Q: What does r2SCAN+rVV10 with HSE06 band edges give for substitutional magnesium on the sodium site in NaDySe$_{2}$ (space group R$\bar{3}$m) (remark: 4f levels left out)?
A: The transition level above valence band (+1/0) is 2.58 eV and the transition level below conduction band (+1/0) is 0.04 eV.

Q: What does r2SCAN with HSE06 band edges give for Cd on Cs's site in Cs2SO4 (space group Pnma) (site 4c at 0.33 0.25 0.91)?
A: The transition level above valence band (+1/-1) is 3.36 eV and the transition level below conduction band (+1/-1) is 3.66 eV.

Task: estimate the DFT-r2SCAN result for Dy$_{2}$Al$_{3}$Si$_{2}$(001) surface (space group C2/m) (a half-occupied layer of Al termination above Al and Dy).
Answer: surface energy 1.20 J/m2

Q: What does r2SCAN with HSE06 band edges give for Sr vacancy in Sr2InTaO6 (space group C2/m) (remark: further charges may be stable)?
A: The transition level above valence band (+2/-1) is 0.93 eV, the transition level below conduction band (+2/-1) is 4.80 eV, the transition level above valence band (-1/-2) is 1.13 eV and the transition level below conduction band (-1/-2) is 4.59 eV.

Task: estimate the DFT-r2SCAN result for the (001) surface of Ba3Al2N4 (space group Pnna) (ending in 3 Ba over 2 N, from the bulk band edges) (remark: The ionisation energy lies outside the usual range, so it may be wrong).
Answer: ionization energy 1.45 eV

Q: What does r2SCAN with HSE06 band edges give for Cl on O's site in BaTi4O9 (space group Pmmn) (site 4e at 0.25 0.6 0.94) (remark: further charges may be stable)?
A: The emission width at 300 K (hole capture at charge 0) is 0.60 eV.

Task: estimate the r2SCAN+rVV10 with HSE06 band edges result for substitutional rhenium on the molybdenum site in 2H-molybdenum(IV) selenide (space group P6$_{3}$/mmc) (optimal growth conditions for forming the defect) (remark: The perfect crystal gains by a distortion that a defect or a carrier set off in another calculation, so it is probably unstable at 0 K, and these numbers are for the undistorted form).
Answer: formation energy with Fermi level in mid gap 0.71 eV

Task: estimate the r2SCAN+rVV10 result for Sr$_{3}$Si$_{2}$As$_{4}$(11$\bar{1}$) surface (space group C2/c) (SrAs termination above Sr).
Answer: outer atoms move out from slab middle (As) 0.04 Å and outer atoms move out from slab middle (Sr) 0.31 Å

Task: estimate the r2SCAN+rVV10 with HSE06 band edges result for substitutional fluorine on the selenium site in Sr$_{2}$Ge$_{2}$Se$_{5}$ (space group P2$_{1}$/c) (site 4e, (x, y, z) = (0.32, 0.51, 0.29), μ limit with the lowest defect E$_{form}$) (remark: further charges may be stable).
Answer: formation energy with Fermi level at valence band top (charge +1) -0.26 eV and formation energy with Fermi level at valence band top (charge -1) 2.89 eV

Q: What does DFT-r2SCAN give for Ba$_{5}$Ti$_{4}$MoO$_{15}$ (space group Cmmm)?
A: The nearest neighbours (Ti–O) is 1.99 Å, the nearest neighbours (Mo–O) is 2.00 Å and the nearest neighbours (Ba–O) is 2.79 Å.

Q: What does DFT-r2SCAN give for GdScS$_{3}$(100) surface (space group Pnma) (2 S termination above Gd, from the bulk band edges)?
A: The electron affinity is 3.98 eV.

Q: What does r2SCAN+U give for delafossite copper(I) chromite(01$\bar{1}$5) surface (a half-occupied layer of Cu termination above CrO$_{2}$, from the bulk band edges)?
A: The electron affinity is 2.71 eV.

Q: What does DFT-r2SCAN give for the (100) surface of GdRh2 (space group Fd-3m) (ending in half a plane of Gd over 2 Rh)?
A: The work function is 3.57 eV.

Task: estimate the DFT-HSE06 result for substitutional sodium on the barium site in B8 baria.
Answer: transition level above valence band (+1/-1) 0.60 eV and transition level below conduction band (+1/-1) 3.21 eV

Task: estimate the DFT-r2SCAN result for BiRuSbO$_{6}$(10$\bar{1}$0) surface (space group P$\bar{3}$1c) (Sb (out of RuSb) termination above a half-occupied layer of O, a half-occupied layer of O, Ru (out of RuSb) and Bi$_{2}$O$_{4}$, from the bulk band edges).
Answer: ionization energy 5.25 eV

Task: estimate the DFT-HSE06 result for the (0001) surface of BaZrV2O8 (space group P-3m1) (ending in half a plane of Ba over O, from the bulk band edges).
Answer: electron affinity 2.04 eV